Calculations on Ge in Fd-3m (in uniaxial strain normal to (110), lateral lattice held) with r²SCAN yield a length of the most stretched Ge–Ge bond at 15% tensile strain of 2.671 Å, a length of the most stretched Ge–Ge bond at 18% tensile strain of 2.719 Å, a length of the most stretched Ge–Ge bond at 21% tensile strain of 2.769 Å, a length of the most stretched Ge–Ge bond at 24% tensile strain of 2.825 Å, a length of the most stretched Ge–Ge bond at 27% tensile strain of 2.878 Å and a length of the most stretched Ge–Ge bond at 30% tensile strain of 2.937 Å.